First-principles data

Ga vacancy near the interface of Al2O3 on GaN(0001), 6.1 Å into the GaN from interface 1, the Ga face, (0001), of GaN against Al2O3, at a site bonded to 4 N, Fermi level at the VBM of GaN, against α-Ga by r²SCAN (remark: one site in one model; not converged with the cell's size; not checked against measurements) => E$_{form}$(q = -3) 11.44 eV
CH3NC(CH2)NCH3 adsorbed on Si-terminated IrSi(011) (axes b < a < c) by r²SCAN+rVV10//rev-vdW-DF2 (remark: the same calculation in rev-vdW-DF2 missed its lab check) => ΔE$_{f}$ (vs. CH$_{4}$(g), NH$_{3}$(g), H$_{2}$(g)) 3.79 eV
SiH on Si-terminated CoSi$_{2}$(111) by optB88-vdW//rev-vdW-DF2 (remark: the same calculation in rev-vdW-DF2 missed its lab check) => formation energy w.r.t. SiH$_{4}$(g) + H$_{2}$(g) -0.46 eV
AlH(CH$_{3}$)(ads) on Al$_{3}$Sc(111) with Al/Sc termination by optB88-vdW//rev-vdW-DF2 (remark: the same calculation in rev-vdW-DF2 missed its lab check; some starts fell apart, so it may be short-lived) => formation energy using bulk aluminum and the gas-phase CH$_{4}$ molecule as references -0.45 eV
CH$_{3}$C(C)C(C)(CH$_{3}$)O adsorbate on Ru(0001) by r²SCAN+rVV10//rev-vdW-DF2 (remark: the same calculation in rev-vdW-DF2 missed its lab check) => ΔE$_{f}$ (vs. CH$_{4}$(g), H$_{2}$O(g), H$_{2}$(g)) 5.63 eV
Ni(PF$_{3}$)$_{3}$(ads) on NiSi(111) with Ni/Si termination by rev-vdW-DF2 (remark: this method missed its lab check) => ΔE$_{form}$ (ref. Ni(s), HF(g), PH$_{3}$(g), H$_{2}$(g)) -6.97 eV
vacant O site near the interface of SiO$_{2}$ on both polar faces of GaN, interface 2, GaN (000-1) (N face)/amorphous SiO$_{2}$, d = 4.8 Å into the SiO$_{2}$, site bonded to 2 Si atoms, Fermi level at the VBM of GaN, against O$_{2}$ molecules by r²SCAN (remark: one site in one model; a nearby site is lower; a lower state of another sort isn't counted; not checked against measurements) => E$_{form}$(q = +2) 4.30 eV
a-InGaZnO (In:Ga:Zn = 2:2:1) with one O atom replaced by N, oxygen position formerly bound to gallium (1.79 Å) and indium (2.10, 2.12 Å), electron chemical potential at the CBM, atomic references ½N$_{2}$ and ½O$_{2}$ by DD-PBE0 (remark: a learned potential made the glass; not checked against measurements, and a related check on crystals missed; a single hole may be bound too weakly; one site in one model) => E$_{form}$, charge state 0 4.56 eV
an O vacancy near the interface of monoclinic HfO2(001) on amorphous SiO2, 4.8 Å into the amorphous SiO2 from interface 1, at a site bonded to 2 Si, Fermi level at the VBM of monoclinic HfO2, against O2 molecules by r²SCAN (remark: one site in one model; not checked against measurements) => E$_{form}$(q = +2) 4.20 eV, E$_{form}$(q = +1) 5.15 eV, E$_{form}$(q = 0) 5.66 eV
CH3C(CH2)CH2 adsorbed on Al/Ni-terminated NiAl(110) by rev-vdW-DF2 (remark: this method missed its lab check) => formation energy w.r.t. CH$_{4}$(g) + H$_{2}$(g) 3.38 eV
NbC (space group Fm-3m), neutral C vacancy by RPBE on r²SCAN geometries (remark: not checked against measurements; the ideal crystal is unstable in this method) => defect formation energy with the carbon chemical potential set to diamond -0.15 eV
fluorine substituting for oxygen in amorphous indium gallium oxide with In:Ga = 3:1, relative to half a molecule each of F$_{2}$ and O$_{2}$, electron chemical potential at the CBM, O site with original nearest neighbours Ga at 1.81, 1.99 Å and In at 2.10 Å by HISS (remark: a learned potential made the glass; not checked against measurements; one site in one model; includes a lasting rearrangement of the glass) => E$_{form}$, charge state -1 0.55 eV
cyclo[CCCHCHCHCH] adsorbed on Rh(111) by optB88-vdW//rev-vdW-DF2 (remark: the same calculation in rev-vdW-DF2 missed its lab check) => formation energy w.r.t. CH$_{4}$(g) + H$_{2}$(g) 5.99 eV
nitrogen substituting for oxygen in amorphous gallium zinc oxide with Ga:Zn = 1:1, relative to half a molecule each of N$_{2}$ and O$_{2}$, electron chemical potential at the CBM, O site with original nearest neighbours Ga at 1.83, 1.88 Å and Zn at 1.99 Å by HSE06 (relaxed in HSE06) (remark: a learned potential made the glass; not checked against measurements, and a related check on crystals missed; one site in one model) => E$_{form}$, charge state +1 5.73 eV, E$_{form}$, charge state 0 4.32 eV, E$_{form}$, charge state -1 3.13 eV
O vacancy occupied by a single H atom in amorphous In-Ga-Zn-O (In:Ga:Zn = 1:1:4), mean over sites, Fermi level at the conduction band minimum, against ½O$_{2}$ and ½H$_{2}$ by HISS (remark: a learned potential made the glass; not checked against measurements; some of its traps are shallow in r2SCAN, and may ionise in a larger cell) => E$_{form}$, charge state -1 4.64 eV
self-trapped holes (a peroxide at charge +2) in amorphous Ga-Zn oxide (Ga:Zn = 2:1), on atoms within a few Å of an O site at the top of the valence band, originally bonded to Zn at 1.86 Å, Zn at 1.87 Å, Zn at 1.90 Å, Fermi level at the conduction band minimum, against the perfect film by DD-PBE0 (remark: a learned potential made the glass; not checked against measurements, and a related check on crystals missed; one site in one model) => E$_{form}$, charge state +2 5.95 eV